Calculated properties

the aqueous cleavage of the Ge-H bond of GeH(GeH3)2-H (a cluster model of germanium) by H3PO4, 3 further explicit waters, etchant at 1 mol/L, direct path with no adduct
functional: r2SCAN-D4/SMD//B3LYP-D4
remark: this method missed its lab check; the change with temperature is unreliable; ωB97M-V's barriers for Ge and SiGe are far above those from measured etch rates
common logarithm of the transition-state theory (TST) rate per bond per second in 1 molar etchant at 80 °C: -9.0
common logarithm of the transition-state theory (TST) rate per bond per second in 1 molar etchant at 160 °C: -6.7

a-SiOCN containing 11 at.% H (Si40O40N18C10H14 cell), reaction Si-O + H2 → Si-H + H-O of one molecule with one Si-O bond, at one 1.66 Å bond picked for a low product, with the attacked Si bonded to 2 O, 1 N and 1 C, and the leaving O to 2 Si at an angle of 172° to the bond
functional: r2SCAN+rVV10
remark: this method missed its lab check on reaction energies; the glass is a bond-switching model
net reaction energy E_rxn (reference: molecule in vacuum and empty glass matrix, negative values favorable): 0.03 eV

Al (space group Fm-3m, No. 225), relaxed [111] tensile loading at a fixed hydrostatic pressure of 4 GPa, with the pressurized crystal as the stress and strain reference
functional: r²SCAN
remark: past the first instability in r2SCAN
volumetric strain at a tensile strain of 32.5%: 22.6 %

a-Al2O3 (7.2 F/nm²), surface F atom (bonded to Al, and to Ga of the adsorbate; 0.5 Å below the adsorbate-free surface's top heavy atom) beside reacted GaMe3 (split into C2H6Ga (on F) and CH3 (on Al)), at a coverage of 0.90/nm²
functional: r2SCAN ΔSCF on r2SCAN+rVV10 geometries
remark: its lab check passed, but had no case like this; one small patch, and a learned potential made the glass; the surface is metastable, as it has a lower form; other products may be lower
F 1s XPS peak position on a binding-energy scale zeroed at the adsorbate-free surface's vacuum level and calibrated with one measured line: 692.95 eV

wurtzite AlN (space group P63mc), O on N's site next to a vacancy of Al, charge 0, spin 1, about Cs symmetry, nucleus: Al with 4 N at 1.82 to 1.92 Å, 3.14 Å from the atom with the most spin, mean of 2 alike
functional: PBEsol on HSE06 geometries
remark: the isotropic part lacks core polarization
²⁷Al isotropic hyperfine coupling constant: -6.14 MHz
b(²⁷Al) = (A∥ − A_iso)/2: -0.34 MHz

CHCHO/Mo(321)
functional: rev-vdW-DF2
net Bader charge of the adsorbate: -1.24 e
ΔΦ (after minus before adsorption) at one adsorbate per 1.11 nm²: -0.04 eV
maximum harmonic vibrational wavenumber of the adsorbate: 3026 1/cm

amorphous SiO2 of ordinary density, built by bond switching, one CO2 molecule, at one cell's bottleneck, in a ring of 7 Si and 7 O atoms, centred 2.5 Å from the nearest atom of the undisturbed glass, closest contact O to O 2.49 Å, at the transition state
functional: r2SCAN+rVV10
remark: the glass is a bond-switching model
rigid-host harmonic ω_max of the guest: 2420 1/cm
2nd highest guest harmonic frequency in the frozen-host approximation: 1360 1/cm
harmonic wavenumber ν̃ of the 3rd highest guest mode in a rigid glass matrix: 630 1/cm
4th highest harmonic vibrational wavenumber of the guest in the rigid glass: 630 1/cm
5th highest harmonic vibrational wavenumber of the guest in the rigid glass: 260 1/cm
6th highest harmonic vibrational wavenumber of the guest in the rigid glass: 210 1/cm

bcc Fe (space group Im-3m, No. 229), vacancy, in the lowest-energy configuration along its migration path
functional: RPBE
remark: this method missed its lab check
principal value of the isotropic elastic dipole tensor, P (positive = expansive): -1.7 eV

non-crystalline In-Zn oxide of metal composition In:Zn = 1:1, In atom (bonded to 5 O; to 6 O without the defect; 2.59 Å from the defect) at an O vacancy holding two H (charge +2; as one H on metal and a hydroxyl; the missing O was bonded to 4 In; nearest metals In at 2.0 Å, In at 2.1 Å, In at 2.4 Å, In at 2.6 Å and In at 3.5 Å)
functional: HSE06 on r2SCAN geometries
remark: such values missed their lab check, which had only other elements; a learned potential made the glass; the sign means little, as η is near 1
¹¹⁵In NQCC (C_Q): -183 MHz

ZrHfO4 (space group Pc, No. 7), tungsten in an interstitial position, alloy with ordered site occupancies, in the most stable geometry found along its diffusion pathway
functional: HSE06
remark: a rival form or path lies close; not checked against measurements
relaxation volume (charge state +2, electron reservoir at the VBM): 16.4 Å³
defect relaxation volume in charge state +2 at EF = E_CBM: 19.9 Å³

the product complex of the gas-phase ligand exchange Ru(acac)2(CO)2 + SiH2Cl2 → Ru(acac)Cl(CO)2 + SiH2ClOC(CH3)(CHC(CH3)(O)), singlet; acac: acetylacetonate
functional: PBE0-D3(BJ)//ωB97X-D3(BJ)
remark: not checked against measurements
enthalpy relative to the separated reactants at 298 K: -35.7 kJ/mol

cyclo-CCCH2CH2CCHCH2CH2 adsorption structure on Ir(211)
functional: rev-vdW-DF2
net Bader charge of the adsorbate: -0.40 e
ΔΦ (after minus before adsorption) at one adsorbate per 1.09 nm²: -1.04 eV
maximum harmonic vibrational wavenumber of the adsorbate: 3014 1/cm

vacant N site near the junction of Si2N2O with the (001) surface of Si, at a depth of 0.7 Å in amorphous Si2N2O from interface 2, 3-fold coordinated by Si
functional: HISS
remark: one site in one model; shallow levels aren't counted; the defect moves or rebonds away from this site
most stable charge state over the full Si bandgap: 1 e

gallium-doped tetragonal ZrO2 (space group P42/nmc) with Ga on 6.25% of its cation sites and compensating vacancies on 1.56% of its O sites, coherent with the (111) plane of the polar phase at +2% biaxial strain, in its own most stable orientation, one SQS supercell (Zr30Ga2O63)
functional: GGA-PBEsol
remark: the same calculation in r2SCAN+rVV10 missed its lab check; the tetragonal cell is distorted, and is tetragonal only on average; linear only in small fields
average clamped static dielectric constant: 50.6
static permittivity normal to the film at fixed strain, with its fourfold axis at about 55° to the film's normal: 36.0
lowest eigenvalue of the clamped static dielectric tensor: 20.6
intermediate principal static dielectric constant (strain-clamped): 48.9
largest eigenvalue of the static dielectric tensor at fixed strain: 82.3

BSG (Si30B8O72, B:Si = 4:15), reaction B-O + NH3 → B-NH2 + H-O of one molecule with one B-O bond, at one 1.37 Å bond picked for a low transition state, with the attacked B bonded to 3 O, and the leaving O to 1 B and 1 Si at an angle of 124° to the bond, with the molecule beside it, before it reacts
functional: r2SCAN+rVV10
remark: the glass is a bond-switching model
atoms-in-molecules (AIM) charge on the B undergoing attack: 2.44 e
Bader charge q(O) of the leaving atom: -1.62 e
Bader charge of the molecule-derived N: -1.34 e
net atomic charge of the transferred H from Bader analysis: 0.49 e

Ge(100)-(2×1), with one H on each dimer atom, PCl3 adsorbed, 1.28 nm² cell
functional: transition-state theory on HSE06-D3(BJ)//r2SCAN+rVV10
remark: not checked against measurements
base-10 logarithm of the rate constant for desorption of the intact molecule in s⁻¹ at 150 °C: 11.8
base-10 logarithm of the rate constant for desorption of the intact molecule in s⁻¹ at 250 °C: 12.7

B-substituted wurtzite GaN (4.17% cation-site substitution), (0001) film, εxx = εyy = +1%, single SQS cell (Ga46B2N48)
functional: r²SCAN
remark: not checked against measurements
static dielectric tensor component ε11 = ε22 at constant strain (3 ∥ c): 10.09
low-frequency dielectric constant for E ∥ c, clamped cell: 10.83

a shorted capacitor of polar (Pca21) Hf0.5Zr0.5O2 (111) between Ru(0001) electrodes, 6 cation planes thick, ordered alloy, at -1% biaxial strain, hcp Ru strained to fit the film, abrupt single-domain model, polarization counted from cubic fluorite
functional: RPBE on r2SCAN+rVV10 geometries
remark: the same calculation in r2SCAN+rVV10 missed its lab check; includes any change in the interface's bonding
Φn(P away from electrode) − Φn(P toward electrode): -0.21 eV

freestanding HfO2 membrane with (111) faces and 5 cation layers, derived from the polar oIII polymorph (Pca2_1), polarization along c, 1 NH2⁻ adsorbed on the positive surface and 1 H⁺ on the negative surface per 45 Å² cell
functional: one-shot HSE06 on r2SCAN+rVV10 orbitals and geometries
remark: not checked against measurements
surface energy γ (mean of both faces, relative to the crystal and free NH3 at 0 K): 1.05 J m⁻²
E_rel w.r.t. monoclinic P21/c bulk and NH3(g) at 0 K: 365.6 meV per cation
relative energy of the parent bulk polymorph, referenced to bulk monoclinic P21/c: 71.9 meV per cation
NH3 adsorption energy per pair of charges placed on the faces, relative to the clean slab (negative if exothermic): -1.733 eV

4H-SiC (space group P63mc), N on C's site next to interstitial N, 4H polytype, charge 0, Cs symmetry, local vibrational mode: the 5th highest of 5, mostly of atoms other than the defect's N and N, in a phonon gap
functional: r²SCAN
mode KE fraction on one Si at 1.71 Å from defect N (max. of 3 values): 0.09
mode KE fraction on one Si at 1.71 Å from defect N (2nd highest of 3 values): 0.09
squared amplitude of the normalised mass-weighted eigenvector on a Si atom 1.71 Å from the defect N, 3rd largest of 3 such values: 0.07
fraction of the mode's kinetic energy on a Si atom 1.69 Å from the defect's N atom: 0.04

atomic N adsorbed on bare hexagonal La2O3(0001), coverage 0.83 per nm²
functional: ωB97M-V//r2SCAN+rVV10
remark: not checked against measurements; a bond of the surface opens
adsorption energy (negative if bound): -1.85 eV
adsorption energy with respect to 1/2 N2(g): 3.15 eV

Al+Ta co-substituted Hf0.5Zr0.5O2 with the tetragonal P42/nmc structure (cation-site fractions: 6.25% Al, 6.25% Ta), coherent with the (001) plane of the polar phase at -2% biaxial strain, in its own most stable orientation, one SQS supercell (Hf14Zr14Al2Ta2O64)
functional: r2SCAN+rVV10
remark: the tetragonal cell is distorted, and is tetragonal only on average
crystallographic density: 8.170 g/cc
effective frequency of the polar phonons: 273 1/cm

uncovered Rh(111) surface, reaction Co(C5H5)(CO)* → Co(C5H5)* + CO* (further dissociation; following CoCp(CO)2 → Co(C5H5)(CO)* + CO*; the grafted Co is bonded to three Rh of the surface), slab model with a 0.99 nm² lateral cell
functional: RPBE//r2SCAN+rVV10
remark: not checked against measurements; its electronic state is in doubt; r2SCAN+rVV10's magnetism here may be an artefact
ΔrE: -0.28 eV
reaction energy for forming the product at the most favorable site found: -0.43 eV

aqueous species SiH2(OH)–SbH2, unreacted, with the bond to be attacked shown as a dash
functional: B3LYP-D4/C-PCM
internuclear distance of the scissile Si–Sb bond to the leaving group: 2.596 Å

suspended 18-cation-layer-thick TiO2 membrane cut parallel to the (110) plane of anatase (I41/amd), uncovered surfaces
functional: r2SCAN+rVV10
remark: not checked against measurements; the k-mesh can miss a band edge
electron affinity (EA) based on the bulk conduction band edge, averaged over the top and bottom surfaces: 4.77 eV

Nb/N co-substituted polar orthorhombic ZrO2, Nb at 12.5% of the cation sublattice and N at 6.25% of the anion sublattice, cell relaxed to zero stress, single Zr28Nb4O60N4 SQS, lowest-energy polarization inversion path found with no imposed uniformity, 32 f.u.
functional: HSE06 on r2SCAN+rVV10 geometries
remark: not checked against measurements
energy barrier to polarisation reversal, ΔEb: 33.6 meV per formula unit

a-SiBCN containing 8 at.% H (Si28B24N54C8H10 cell), one CO2 molecule, at the diffusion bottleneck of one supercell, ring containing 5 Si, 4 B, 1 C and 8 N, centred 1.32 Å from the nearest atom of the undistorted network, closest approach O···H 2.04 Å
functional: transition-state theory on r2SCAN+rVV10
remark: not checked against measurements; the glass is a bond-switching model; may hold only below about 10^3 Pa; for the intact gas, which may also react with the glass; uncertain by an order of magnitude or more; a real film may be far more permeable
log₁₀[P/(mol m⁻¹ s⁻¹ Pa⁻¹)] (that cell, dilute gas, 25 °C): -28.8

ZnO (space group P63mc, No. 186), (0001) I3 (T2) stacking fault, with a periodicity of 52 Å
functional: TASK on r2SCAN geometries
remark: not checked against measurements
calculated narrowing of the energy gap Eg: 0.073 eV
valence-band offset relative to the perfect crystal (positive when the edge is higher): 0.040 eV
ΔEc relative to the perfect crystal (positive = higher in energy): -0.033 eV

gas-phase reaction Cu(acac) → Cu + acac, acac: acetylacetonato
functional: PBE0-D3(BJ)
remark: not checked against measurements
bond strength as the dissociation enthalpy at T = 298 K: 316.8 kJ/mol
ΔS of reaction at T = 298 K and p = 1 bar: 150 J/(mol K)

amorphous In-Ga-Zn oxide (In:Ga:Zn = 2:1:2), O atom (neighbours Ga at 1.78 Å (which has 4 O), Ga at 1.91 Å (5 O), In at 2.15 Å (6 O)), defect-free, quenched sample 4
functional: LAK ΔSCF on r2SCAN geometries
remark: not checked against measurements; a learned potential made the glass
O 1s core-level shift (CLS) from the mean O binding energy in the pristine film: -0.10 eV

gadolinium and fluorine co-doped monoclinic ZrO2 (P21/c) with cation-site and anion-site dopant fractions of 6.25% and 3.12% respectively, zero stress, one Zr30Gd2O62F2 special quasirandom structure (SQS)
functional: HSE06 on r2SCAN+rVV10 geometries
remark: not checked against measurements; 4f levels left out
calculated E_gap (counting any defect levels): 5.30 eV

InMe3 adsorbed on Si(100)-(2×1), with one Cl on each dimer atom, coverage 0.85 per nm², reacted: split into InC2H6Cl (with Cl from the surface, unbound) and CH3 (on Si), 1 In-C bond opened
functional: r2SCAN+rVV10
remark: not checked against measurements; other products may be lower
ΔE_ads, reactive, from the gas phase (exothermic < 0): -1.43 eV